* rhombohedral Mg<sub>2</sub>InVO<sub>6</sub> (space group R3), neutral vanadium-on-In antisite defect, 40-atom cell: DFT-PBEsol total spin moment m<sub>s</sub> of the cell 1.999 Bohr magnetons, highest spin magnetic moment among all atomic sites 0.443 Bohr magnetons
* Hf3N4 (space group C2/m), (001) surface, 16.2 Å film: TM conduction band minimum below the vacuum level 4.06 eV
* monoclinic Rh<sub>5</sub>PtAl<sub>6</sub> (space group C2/m), Zn-for-Al substitution (next to 6 Al, 1 Pt and 7 Rh), 1 in 18: DFT-PBEsol mean density of states in a window of roughly ±0.4 eV centred on E<sub>F</sub> 0.330 states/eV per atom
* cubic ScNi<sub>4</sub>Cu (space group F-43m), neutral Cu vacancy, 24-atom cell, from the pure elements: OFR2 formation energy 1.40 eV
* tetragonal YCo<sub>2</sub>Ga<sub>2</sub> (space group I4/mmm): DFT-r2SCAN softest optical mode frequency at q = 0 (negative if unstable) 109.5 cm⁻¹
* CsKMgPb (space group Pm), Ga substituting for Pb, 1 in 12: DFT-HSE06 substitution energy E<sub>sub</sub> 1.21 eV
* monoclinic Sr<sub>4</sub>SiGeF<sub>16</sub> (space group C2/m): DFT-PBEsol (remark: doubtful) hole effective mass (harmonic mean over directions) 2.521 m_e
* tetragonal HfZrGa<sub>6</sub> (space group P4/mmm), Al-for-Ga substitution (next to 8 Ga and 4 Hf), 1 in 24: DFT-r2SCAN substitution energy E<sub>sub</sub> -0.06 eV
* CoTi2S4 (space group C2/m), (010) surface, 6.6 Å film: vdW-DF3-opt1 mean density of states in a window of roughly ±0.2 eV centred on E<sub>F</sub> 0.579 states/eV per atom
* hexagonal Ca<sub>2</sub>NI (space group P6<sub>3</sub>/mmc), neutral Ca vacancy, 32-atom cell: DFT-PBEsol (remark: doubtful: the moment doesn't fit the electron count, so bands are partly filled on this k-mesh) total spin moment m<sub>s</sub> of the cell 1.674 Bohr magnetons, highest spin magnetic moment among all atomic sites 0.460 Bohr magnetons
* Fr2CrSe2 (space group Ibam), In substituting for Cr, 1 in 6: DFT-r2SCAN mean density of states in a window of roughly ±0.4 eV centred on E<sub>F</sub> 0.328 states/eV per atom, spin polarisation near the Fermi level 99.43 %, total spin moment m<sub>s</sub> of the cell 21 Bohr magnetons, highest spin magnetic moment among all atomic sites 3.967 Bohr magnetons
* two-layer pseudowollastonite (CaSiO<sub>3</sub>) (space group C2/c), Ba-for-Ca substitution (site 2 of 2), 1 in 6: DFT-PBEsol substitution energy E<sub>sub</sub> 0.49 eV
* trigonal Hf<sub>6</sub>ZrNbN<sub>8</sub> (space group P3m1), C-for-N substitution (site 7 of 8), 12.5% C: PBEsol+DMFT largest local d moment surviving at long times in the paramagnet 0.000 Bohr magnetons, highest instantaneous on-site magnetic moment of the d electrons 1.580 Bohr magnetons
* rhombohedral Sc<sub>2</sub>In<sub>2</sub>GaN<sub>5</sub> (space group R-3m), neutral In-on-Sc antisite defect, 30-atom cell, from the pure elements: DFT-HSE06 formation energy 4.91 eV
* tetragonal Ag<sub>2</sub>MnSnS<sub>4</sub> (space group I-4), Sb-for-Sn substitution, 1 in 4: PBEsol+DMFT largest local d moment surviving at long times in the paramagnet 4.746 Bohr magnetons, highest instantaneous on-site magnetic moment of the d electrons 4.774 Bohr magnetons
* monoclinic BaSbAs (space group P2<sub>1</sub>/m): PET-MAD-S 1.6 (machine-learned potential) (remark: without LO-TO splitting) highest phonon wavenumber at q = 0 (without LO–TO splitting) 203 cm⁻¹